Calculated properties

r²SCAN run on GaSb, Sb-on-Ga antisite defect (SbGa), global-minimum configuration found for each charge state (remark: not checked against measurements) finished: (+1/0) defect level above the top of the valence band = 0.41 eV, pressure derivative of the (+1/0) level position above the valence-band maximum = 18 meV/GPa, rate of change with pressure of E_C − E_T for the (+1/0) level = 123 meV/GPa
G0W0 from r²SCAN + r²SCAN+rVV10 relaxation energies run on Mg3CdTe4 (space group #215), C in an interstitial position (C_i), alloy with an ordered atomic arrangement (remark: a lower state may be missing; spin-orbit coupling matters here, and is left out; a charge may not be stable; the host's gap may be too narrow; not converged with the cell's size; not checked against measurements) finished: (+2/+1) defect level above the top of the valence band = 0.66 eV, (−1/−2) defect level above the top of the valence band = 2.89 eV
r²SCAN run on HfZrO4 (space group #7), Sr substituting for Hf (SrHf), net magnetization 0 μB (q = 0), 1 μB (q = -1) (remark: one charge is never the lowest (negative U); this method missed its lab check) finished: acceptor ionization energy (0/−1) = 0.34 eV, (0/−1) defect level below the bottom of the conduction band = 4.12 eV
r²SCAN run on InP, Ni substituting for In (NiIn), global-minimum configuration found for each charge state finished: acceptor ionization energy (0/−1) = 0.42 eV, pressure derivative of the (0/-1) level position above the valence-band maximum = 6 meV/GPa, rate of change with pressure of E_C − E_T for the (0/-1) level = 79 meV/GPa [measured: InP (F-43m): defect level above the valence band 0.48 eV (for Ni, first acceptor, isolated substitutional, DLTS)]
DD-r²SCAN run on β-Si3N4, vacancy–B defect pair (VN–BSi), 3-fold Si-coordinated N site, mean distance 1.73 Å, total magnetic moment 0 μB for q = +2 and 1 μB for q = +1 (remark: one charge is never the lowest (negative U)) finished: (+2/+1) defect level above the top of the valence band = 2.09 eV, (+2/+1) defect level below the bottom of the conduction band = 4.86 eV
G0W0 from r²SCAN + r²SCAN relaxation energies run on zircon-type ZrSiO4, Co in an interstitial position (Co_i) (remark: a lower state may be missing; less sure for a partly filled d or f shell; the host's gap may be too narrow; not converged with the cell's size; not checked against measurements) finished: acceptor ionization energy (0/−1) = 5.89 eV
G0W0 from r²SCAN + r²SCAN relaxation energies run on c-BP, Pd substituting for B (PdB) (remark: less sure for a partly filled d or f shell; not converged with the cell's size; not checked against measurements) finished: (+1/0) defect level above the top of the valence band = 0.75 eV, acceptor ionization energy (0/−1) = 1.63 eV
G0W0 from r²SCAN + r²SCAN relaxation energies run on Zn4SeS3 (space group #215), Re substituting for Zn (ReZn), alloy with an ordered atomic arrangement (remark: spin-orbit coupling matters here, and is left out; less sure for a partly filled d or f shell; the host's gap may be too narrow; not converged with the cell's size; not checked against measurements) finished: (+2/+1) defect level above the top of the valence band = 1.05 eV
r²SCAN run on hafnon (HfSiO4), La–B defect pair (LaHf–BSi), global-minimum configuration found for each charge state (remark: not checked against measurements) finished: acceptor ionization energy (0/−1) = 0.55 eV, pressure derivative of the (0/-1) level position above the valence-band maximum = -7 meV/GPa, rate of change with pressure of E_C − E_T for the (0/-1) level = 32 meV/GPa
DD-r²SCAN run on cubic Y2O3, Co substituting for Y (CoY), 6-fold O-coordinated Y site, mean distance 2.28 Å, total magnetic moment 5 μB for q = +3 and 6 μB for q = +2 (remark: the same atoms are lower as another defect; may be a broken-symmetry spin state; the spin is unsure; the host itself traps this carrier about as well) finished: (+3/+2) defect level above the top of the valence band = 1.04 eV, (+3/+2) defect level below the bottom of the conduction band = 5.78 eV
r²SCAN+rVV10 with HSE06 band edges run on Ge4Se3S (space group #2), Sn substituting for S (SnS), alloy with an ordered atomic arrangement (remark: a charge may not be stable) finished: (+4/+2) defect level above the top of the valence band = 0.13 eV, (+4/+2) defect level below the bottom of the conduction band = 1.32 eV, (+2/0) defect level above the top of the valence band = 0.29 eV, (+2/0) defect level below the bottom of the conduction band = 1.17 eV
HSE run on diamond cubic Si (space group Fd-3m), Ga on Si's site next to interstitial Fe, net spin 4 μB at charge +1 and 3 μB at charge 0 finished: (+1/0) defect level above the top of the valence band = 0.24 eV, donor ionization energy (+1/0) = 0.90 eV
HSE run on Al2SbAs (space group P-4m2), Cr on Al's site, an ordered alloy (remark: spin-orbit coupling matters here, and is left out; less sure for a partly filled d or f shell; this method missed its lab check) finished: acceptor ionization energy (0/−1) = 0.79 eV, (0/−1) defect level below the bottom of the conduction band = 0.55 eV
DD-r²SCAN run on beta-Ga2O3 (space group C2/m), S on O's site next to interstitial H, on the O site with 3 Ga neighbours at a mean 1.91 Å, net spin 0 μB at charge +3 and 1 μB at charge +2 (remark: one charge is never the lowest (negative U); the pair isn't bound at some charges) finished: (+3/+2) defect level above the top of the valence band = 2.43 eV, (+3/+2) defect level below the bottom of the conduction band = 3.11 eV
dielectric-dependent range-separated hybrid r²SCAN run on an adatom of Re on free-standing monolayer 2H-MoS2 (remark: the same atoms are lower as another defect; such values missed their lab check) finished: (+2/+1) defect level above the top of the valence band = -0.23 eV, (+2/+1) defect level below the bottom of the conduction band = 2.98 eV, (+2/+1) transition level referenced to vacuum = -6.89 eV, (+1/0) defect level above the top of the valence band = 1.02 eV, donor ionization energy (+1/0) = 1.73 eV, (+1/0) transition level referenced to vacuum = -5.64 eV
HSE run on Cd-for-W substitution in a freestanding 2H-phase WS2 monolayer (remark: such values missed their lab check) finished: (−1/−2) defect level above the top of the valence band = 2.44 eV, (−1/−2) defect level below the bottom of the conduction band = -0.08 eV, (-1/-2) transition level referenced to vacuum = -3.68 eV
G0W0 from r²SCAN + r²SCAN+rVV10 relaxation energies run on Al4Sb3As (space group #215), N in an interstitial position (N_i), alloy with an ordered atomic arrangement (remark: a lower state may be missing; spin-orbit coupling matters here, and is left out; not converged with the cell's size; not checked against measurements) finished: (+1/0) defect level above the top of the valence band = 0.38 eV, acceptor ionization energy (0/−1) = 1.01 eV
HSE run on Aurivillius-phase strontium bismuth tantalum oxide (space group Cmc2₁, #36), bismuth-site iridium (remark: spin-orbit coupling matters here, and is left out; less sure for a partly filled d or f shell; the host's gap is unsure) finished: (+3/+1) defect level above the top of the valence band = 1.57 eV, (+3/+1) defect level below the bottom of the conduction band = 2.19 eV, (+1/0) defect level above the top of the valence band = 1.84 eV, donor ionization energy (+1/0) = 1.92 eV
DD-RSH-CAM run on stibnite Sb2S3, Ba substituting for Sb (BaSb), Wyckoff position 4c, coordinated by 6 S at an average distance of 2.84 Å (remark: this method missed its lab check) finished: (+1/−1) defect level above the top of the valence band = 0.48 eV, (+1/−1) defect level below the bottom of the conduction band = 1.33 eV
r²SCAN with HSE06 band edges run on MgAl2O4 spinel (space group #227), Se substituting for O (SeO) (remark: an unsure finite-size correction; a charge may not be stable; the host's gap may be too narrow) finished: (+4/+3) defect level above the top of the valence band = 1.18 eV, (+4/+3) defect level below the bottom of the conduction band = 6.00 eV, (+3/+2) defect level above the top of the valence band = 1.19 eV, (+3/+2) defect level below the bottom of the conduction band = 5.99 eV
DD-RSH-CAM run on InAl3P4 (space group #215), Mn substituting for In (MnIn), alloy with an ordered atomic arrangement (remark: less sure for a partly filled d or f shell; a charge may not be stable; this method missed its lab check) finished: (+1/0) defect level above the top of the valence band = 0.21 eV, donor ionization energy (+1/0) = 2.33 eV, acceptor ionization energy (0/−1) = 0.41 eV, (0/−1) defect level below the bottom of the conduction band = 2.14 eV
DD-RSH-CAM run on ferroelectric LiTaO3, Pd substituting for Ta (PdTa) (remark: less sure for a partly filled d or f shell; a charge may not be stable) finished: (−1/−2) defect level above the top of the valence band = 3.51 eV, (−1/−2) defect level below the bottom of the conduction band = 3.03 eV, (−2/−3) defect level above the top of the valence band = 3.57 eV, (−2/−3) defect level below the bottom of the conduction band = 2.97 eV, (−3/−4) defect level above the top of the valence band = 5.66 eV, (−3/−4) defect level below the bottom of the conduction band = 0.88 eV
r²SCAN run on wurtzite AlN (space group P63mc), P on Al's site, net spin 1 μB at charge -3 and 0 μB at charge -4 (remark: one charge is never the lowest (negative U); an unsure charge correction; one charge would lose its carrier to a band; this method missed its lab check) finished: (−3/−4) defect level above the top of the valence band = 4.98 eV, (−3/−4) defect level below the bottom of the conduction band = -0.07 eV
DD-RSH-CAM run on CuAu-ordered GaAlAs2, Nb substituting for Ga (NbGa), alloy with an ordered atomic arrangement (remark: less sure for a partly filled d or f shell) finished: (+1/0) defect level above the top of the valence band = 0.50 eV, donor ionization energy (+1/0) = 1.51 eV